Simulation summary

Calculations on MgTaRuIr in F-43m with r2SCAN (remark: doubtful: the gap is so narrow that the bands may be crossed or inverted) yield a theoretical direct band gap of 0.081 eV.
Calculations on monoclinic TaTi3Cu6Ga2 in Cm with v2-sregTM yield a D(E) averaged from about 0.4 eV below to about 0.4 eV above E_F of 0.847 states/eV per atom, a spin polarisation near the Fermi level of 0.12 % and a maximum site-projected spin moment of 0.739 μB.
With r2SCAN, we obtain for CoPdZn6 in P4/mmm an a of 3.750 Å and a c-axis lattice parameter of 7.476 Å.
Calculations on PdNiCu in I4mm with HSE06 (remark: doubtful: it includes the strain energy of another functional's geometry) yield a ΔE_f of -0.07 eV per atom.
With HSE06, we obtain for a slab cut parallel to the (11-20) plane of TaWC2 (roughly 7 Å in thickness, outermost Ta sites occupied by Nb) a vacuum work function of 4.12 eV.
With PET-OMat-S+D3(BJ) (machine-learned potential), we obtain for Se incorporated on the As sublattice in trigonal In5GaAsSb5 in P3m1 (substitution level 1/4) a ΔE_sub of -0.46 eV.
Calculations on the (10-10) face of trigonal Ti3Pd4In2 in P-3m1 (11.5 Å thick) with PBEsol yield a magnetization M of 0.12 μ_B/atom.
Calculations on orthorhombic TaVFe in Imma with HSE06 yield a bulk elastic modulus of 254 GPa.
Calculations on a neutral vacant Ru site in tetragonal Nb3MoRu2 in P4/mmm (24-atom supercell) with r2SCAN yield a mean outward displacement of first-shell atoms from the defect site of -0.030 Å and a largest displacement of a host atom of 0.068 Å.
With r²SCAN+rVV10, we obtain for the (010) face of triclinic InGaB2As4 in P1 (9.2 Å thick) (remark: doubtful: it includes the strain energy of another functional's geometry) a surface energy per unit area of 0.71 J/m².
With r2SCAN, we obtain for low-temperature orthorhombic La2CuO4 an a of 5.313 Å, a b-axis lattice constant of 13.17 Å and a c-axis lattice parameter of 5.449 Å. Experiment gives it a = 3.8 Å (on the paper's own axes).
Calculations on a neutral vacant Br site in hexagonal KHBr2 in P63/mmc (32-atom supercell) with PBEsol (remark: doubtful: two programs disagree under PBEsol) yield a maximum site-projected spin moment of 0.491 μB.
Calculations on Bi incorporated on the Sn sublattice (site 1 of 2) in monoclinic Ge3Sn2SiN8 in Pm (substitution level 1/4) with vdW-DF-C09 (remark: doubtful: the moment doesn't fit the electron count, so bands are partly filled on this k-mesh) yield a net spin magnetisation per cell of 0.763 μB and a maximum site-projected spin moment of 0.166 μB.
Calculations on the (100) face of tetragonal BaScP in P4/nmm (10.5 Å thick) with r2SCAN yield a vacuum work function of 2.92 eV.
With PBEsol, we obtain for Ce incorporated on the Sr sublattice in K2NiF4-type Sr2VO4 (substitution level 1/10) an a of 3.781 Å, a c-axis lattice parameter of 12.54 Å, an average nearest-neighbor distance at the 9-coordinate dopant site of 2.520 Å and a lattice volume change on a per-atom basis of 0.008 %.
With AM05, we obtain for Sn incorporated on the Sb sublattice (site 1 of 2) in orthorhombic In6NPSb4 in Pmm2 (substitution level 1/8) a D(E) averaged from about 0.4 eV below to about 0.4 eV above E_F of 0.189 states/eV per atom.
With r2SCAN, we obtain for a neutral vacant Al site (site 5 of 5) in monoclinic GaAl5As5Sb in Pm (48-atom supercell) a mean outward displacement of first-shell atoms from the defect site of -0.267 Å and a largest displacement of a host atom of 0.708 Å.
Calculations on Rh incorporated on the Hf sublattice (15-fold site) in hexagonal Hf5Si3 in P63/mcm (substitution level 1/20) with mBEEF (remark: doubtful: it includes the strain energy of another functional's geometry) yield a ΔE_sub of 0.94 eV.
With HSE06, we obtain for a neutral vacant Ca site in cubic Ca3Ru4Ga4 in I-43m (33-atom supercell) a D(E) averaged from about 0.4 eV below to about 0.4 eV above E_F of 0.497 states/eV per atom.
With r²SCAN+D4, we obtain for the (11-20) surface of BaSrTe2 in R3m (7.0 Å film) a VBM depth below vacuum of 4.16 eV.
With PBEsol, we obtain for neutral antisite Ta on the vanadium sublattice in rhombohedral Ta2V3Mo in R-3m (24 atoms per supercell, pure elements as reference) a ΔE_f of 0.55 eV.
Calculations on the (110) face of monoclinic KCuH2 in C2/m (12.5 Å thick) with PBEsol yield an EA of 1.70 eV.
Calculations on orthorhombic Cs2PbBrI3 in Immm with r2SCAN yield a volume per atom of 51.7 Å^3/atom.
Calculations on rhombohedral InSnBr3 in R-3 with PBEsol+SOC yield a hole effective mass (harmonic mean over directions) of 0.564 mₑ.
With HSE06, we obtain for a neutral In interstitial in In7Sn2 in P-31m (27-atom cell, In-rich) (remark: doubtful: it includes the strain energy of another functional's geometry) a ΔE_f of 1.68 eV.
With PBEsol, we obtain for the (11-20) face of rhombohedral Ba2SrZn2Ga2 in R-3m (11.2 Å thick) a vacuum work function of 2.84 eV.
With MS0, we obtain for N incorporated on the O sublattice (4-fold site) in orthorhombic perovskite NaUO3 (substitution level 1/24) (remark: doubtful: it includes the strain energy of another functional's geometry) a ΔE_sub of 4.15 eV.
With rVV10, we obtain for triclinic MgBi2F12 in P-1 a theoretical E_g of 2.07 eV.
With PBEsol, we obtain for Sb incorporated on the S sublattice in tetragonal CrAg3S4 in I-42m (substitution level 1/16) an a of 5.585 Å, a c-axis lattice parameter of 10.83 Å, an average distance from the dopant site to its nearest neighbor of 2.490 Å and a lattice volume change on a per-atom basis of 1.524 %.
Calculations on tetragonal Ta5Nb4Pt in P4/mmm with r2SCAN yield a D(E) averaged from about 0.2 eV below to about 0.2 eV above E_F of 1.041 states/eV per atom.
With HSE12s, we obtain for the (010) surface of Sc2TiO5 in Cmcm (10.2 Å film) a VBM depth below vacuum of 8.16 eV.
Calculations on the (11-20) face of hexagonal Co2PdNi in P-6m2 (3.8 Å thick) with r2SCAN yield a surface energy per unit area of 2.01 J/m².